Simulation summary

DFT-r2SCAN run on Sn_Ga + F near the interface of amorphous HfO2 on amorphous InGaZnO4, 2.9 Å from interface 1 on the amorphous InGaZnO4 side (remark: one site in one model; shallow levels aren't counted; its depth differs with its charge) finished: thermodynamically stable charge state for all Fermi levels in the gap of amorphous InGaZnO4 = 0.00 e
transition-state theory with Eckart tunneling on PW6B95-D3(BJ)//ωB97X-D3(BJ) run on gas-phase ligand exchange GaF3 + Si(CH3)3(N(CH3)2) → Ga(N(CH3)2)F2 + SiF(CH3)3 (remark: not checked against measurements; overstated, as the saddle lies below the reactants) finished: log10(k_∞/cm³ molecule⁻¹ s⁻¹) at 100 °C = -9.5, log10(k_∞/cm³ molecule⁻¹ s⁻¹) at 200 °C = -9.6, log10(k_∞/cm³ molecule⁻¹ s⁻¹) at 300 °C = -10.1, log10(k_∞/cm³ molecule⁻¹ s⁻¹) at 400 °C = -10.8
a mean-field microkinetic model on optB88-vdW//rev-vdW-DF2 (worse than guessing on published processes) run on thermal ALD of TiSi2 on Si/Ti-terminated C54-TiSi2(131) (axes a < b < c) from TiCl4, then SiHCl3, then H2, doses: 10 Pa for 2 s then 100 Pa for 10 s then 100 Pa for 10 s, with 5 s purges (remark: this model missed its lab check; some by-products' volatility is assumed; etching; that may be false, as this functional puts deposition too far uphill; the amount may depend on the film's assumed reach) finished: net growth per cycle (GPC) of Si at 400 °C = -10 atoms/nm², net growth per cycle (GPC) of Ti at 400 °C = -5.0 atoms/nm²
r2SCAN+rVV10 run on a 4-atom Bi cluster on 4H-SiC(0001), with one H on each top Si atom, lowest flat-lying form finished: shortest Bi-Bi bond length in the cluster = 2.93 Å, shortest distance to a surface H atom = 3.19 Å, cluster net charge from Bader analysis = 0.07 e, Hirshfeld net spin population N↑ − N↓ of the cluster = 0.0 μB, cluster–support adhesion energy, E_adh (gas-phase cluster fixed in the adsorbed geometry as reference, positive for binding) = 0.52 eV
DD-PBE0 on HSE06 geometries run on monoclinic HfO2 (space group P21/c), S on O's site next to Sn on Hf's site, charge -1, spin 1/2, on the O site with 3 Hf at a mean 2.08 Å, about C1 symmetry, nucleus: Sn with 4 O at 2.04 to 2.27 Å and 1 S at 2.38 Å, part of the defect and with the most spin (remark: this charge is never the stable one) finished: ∫(ρ↑ − ρ↓) dV over the atom's Voronoi cell = 0.350 electrons
DFT (LDA) run on polar orthorhombic (space group No. 29) Hf0.5Zr0.5O2 co-substituted with La (6.25% of cation sites) and Y (6.25% of cation sites) plus compensating O-site vacancies (3.12% of O sites), fully relaxed, single Hf14Zr14La2Y2O62 SQS (remark: not checked against measurements) finished: one third of the trace of the optical dielectric tensor = 5.18
HISS run on chlorine interstitial defect in amorphous In-Ga-Zn oxide of metal composition In:Ga:Zn = 2:3:1, at a site hosting a chloride anion at q = -1, Cl coordinated to two In (2.55 Å, 2.76 Å), E_F = E_C, ½Cl2 reference (remark: a learned potential made the glass; not checked against measurements; one site in one model; includes a lasting rearrangement of the glass) finished: E_f (q = -1) = -1.08 eV
ωB97M-V/C-PCM//B3LYP-D4 run on H3PO4-mediated Si–O bond hydrolysis in SiF3–OSi(OSiH3)3 (SiO2 cluster model) in water, 3 extra explicit H2O, [etchant] = 1 M, associative pathway (remark: this method missed its lab check; in ωB97M-V/SMD it lies below a neighboring minimum, so is no barrier from that side) finished: Gibbs free energy of TS3 (2 H transfers) relative to the separated reactants at 25 °C = 29.1 kJ mol⁻¹